{"formula": "Pt2Al3", "sg": "P-3m1", "xc": "BEEF-vdW", "density of states within about 0.4 eV of the Fermi level [states/eV per atom]": 0.203}
{"formula": "Ir3Rh(111) surface", "sg": "Pm-3m", "case": "4.4-Å-thick slab", "xc": "DFT (PBEsol)", "surface energy [J/m2]": 2.62}
{"formula": "W3SnS7Se", "sg": "P3m1", "case": "As substituting for S (site 7 of 7), 1 in 21", "xc": "rVV10", "substitution energy [eV]": 1.90}
{"formula": "Y5AuTe4(001) surface", "sg": "I4/m", "case": "12.1-Å-thick slab", "xc": "HSEsol", "remark": "doubtful", "density of states within about 0.2 eV of the Fermi level [states/eV per atom]": 0.410}
{"formula": "ZrNiSi", "sg": "P63mc", "case": "(11-20) surface, 6.0 Å film", "xc": "DFT (PBEsol)", "remark": "doubtful: the cells may differ in a second way, such as a distortion that only some of them made, so their differences needn't come from the stated change", "density of states within about 0.2 eV of the Fermi level [states/eV per atom]": 0.934}
{"formula": "antiperovskite Co3SnC", "sg": "Pm-3m", "case": "Si_{C}, substituted fraction x = 1/7", "xc": "PBEsol+DMFT", "largest lasting moment of a d shell in the paramagnet [μB]": 0.317, "largest instantaneous moment of a d shell [μB]": 1.439}
{"formula": "Ta3IrRh2", "sg": "P4/mmm", "case": "neutral V_{Ta} (next to 4 Ir, 4 Rh and 4 Ta), 24-atom host supercell", "xc": "r2SCAN+SOC", "density of states within about 0.4 eV of the Fermi level [states/eV per atom]": 0.733}
{"formula": "AlGaTeSe4", "sg": "I-4", "xc": "r2SCAN+D3(BJ)", "hole mass (harmonic mean over directions) [m_e]": 0.944}